First-principles data

Formula	Space group	Case	Theory	Remark	Result	expt.
CuAu-ordered In<sub>0.5</sub>Ga<sub>0.5</sub>P	-	-	DFT-HSE06	-	volume 23 Å³ per atom	-
MnP-type nickel monosilicide	Pnma, no. 62	point defect Si<sub>i</sub>	DFT-r2SCAN	with one Ni atom pushed out of its site, with the framework broken	E<sub>bind</sub> (single Si interstitial) -2.47 eV	-
Ir3Si	Cmcm	-	DFT-r2SCAN	-	shear modulus 80 GPa; Young's modulus 220 GPa	-
CdAl4P4Se	R3m	-	the study of doping limits (r²SCAN+rVV10, against HSE06's band edges)	-	n-type pinning energy below the CBM 0.172 eV; lowest Fermi level attainable by p-type doping, referenced to the VBM 0.67 eV	-
tetragonal Si<sub>2</sub>BAs(001) surface	I-42d, no. 122	-	DFT-r2SCAN	-	surface energy σ 1.6 J/m²	-
monoclinic Ag<sub>2</sub>CdSiTeS<sub>3</sub>(110) surface	Cm, no. 8	-	r²SCAN+rVV10	-	surface energy σ 0.5 J/m²	-
Ca3YTe4	Cmmm	-	r²SCAN+rVV10	-	shear modulus 30 GPa; Young's modulus 74 GPa	-
monoclinic Hf<sub>4</sub>CN<sub>2</sub>	C2/m, no. 12	neutral point defect Vac<sub>N</sub>, N-rich growth conditions	DFT-r2SCAN	-	ΔE<sub>f</sub> 3.8 eV	-
hexagonal LiMgSb	P6<sub>3</sub>mc, no. 186	-	r²SCAN+rVV10	-	volume 24 Å³ per atom	-
orthorhombic MgCoSi<sub>2</sub>(010) surface	Cmcm, no. 63	-	DFT-r2SCAN	on (010), N next to Mg, H to Si	dissociation barrier of adsorbed NH<sub>3</sub> (r2SCAN) 0.98 eV; r2SCAN TS energy for NH<sub>3</sub> dissociation relative to the gas-phase molecule and clean surface -0.174 eV	-
CsCl-type OsAl	-	-	DFT-r2SCAN	-	ρ 13.42 g cm⁻³; energy relative to competing phases 28 meV atom⁻¹; cohesive energy 6.27 eV atom⁻¹; electronic DOS g(E<sub>F</sub>) 0.62 per eV per atom	density 13.288 g/cm³ (X-ray)
La2InTe	Cmcm	-	r²SCAN+rVV10	-	volume 33 Å³ per atom	-
triclinic Ta<sub>7</sub>Nb<sub>8</sub>TlC<sub>16</sub>(100) surface	P-1, no. 2	-	DFT-r2SCAN	-	surface energy σ 1.3 J/m²	-
monoclinic PdBe<sub>16</sub>Sn<sub>8</sub>Ge<sub>7</sub>As<sub>32</sub>	P2, no. 3	-	DFT-HSE06	-	calculated band gap 0.0 eV	-
triclinic Hf<sub>11</sub>N<sub>12</sub>(1-20) surface	P-1, no. 2	-	DFT-PBEsol	-	surface energy σ 1.8 J/m²	-
Hf2ZrP	Cmcm	-	DFT-r2SCAN	-	volume 19 Å³ per atom	-
tetragonal NiIr<sub>4</sub>(312) surface	I4/m, no. 87	-	DFT-r2SCAN	-	E<sub>vac</sub> − E<sub>F</sub> 4.8 eV	-
IrN2	P21/c	interstitial Cl	a hydrogen-like model (on r²SCAN's band mass)	a hydrogen-like estimate	E<sub>C</sub> − E<sub>D</sub> 0.07 eV	-
orthorhombic Sn<sub>7</sub>SbO<sub>16</sub>	Immm, no. 71	-	r²SCANh	-	formation enthalpy -1.8 eV atom⁻¹	-
rhombohedral Tl<sub>2</sub>BaSe<sub>2</sub>	R-3m, no. 166	-	G0W0 with spin-orbit coupling	-	calculated band gap 2.3 eV	-
triclinic LiV<sub>6</sub>Se<sub>8</sub>(010) surface	P1, no. 1	slab: large	RPBE	-	DFT (RPBE) adsorption energy for H* 0.37 eV	-
rhombohedral Mg<sub>2</sub>FeAlTi<sub>2</sub>(PO<sub>4</sub>)<sub>6</sub>	R3, no. 146	-	r²SCAN+U	the magnetic order is undecided	net magnetic moment μ 0.1 μB/atom	-
ZrSb	P63/mmc	(10-12) surface	DFT-r2SCAN	-	surface energy σ 1.1 J/m²	-
monoclinic Sr<sub>3</sub>Ga<sub>2</sub>P<sub>4</sub>	C2/c, no. 15	-	G0W0@r²SCAN (with r²SCAN's spin-orbit coupling added)	-	calculated minimum direct band gap (G0W0+SOC) 2.13 eV; calculated difference between the direct and fundamental band gaps (G0W0+SOC) 0.10 eV	-